Computed values

- antiferroelectric lead zirconate, Mo atom occupying a Zr lattice site (MoZr): DD-RSH-CAM (remark: this charge state isn't settled) shortest Mo–O separation, defect charge +2 1.75 angstrom, off-center distance of the Mo dopant, charge state +2 0.12 angstrom, shortest Mo–O separation, defect charge +1 1.78 angstrom, off-center distance of the Mo dopant, charge state +1 0.09 angstrom, shortest Mo–O separation, defect charge 0 1.95 angstrom, off-center distance of the Mo dopant, charge state 0 0.10 angstrom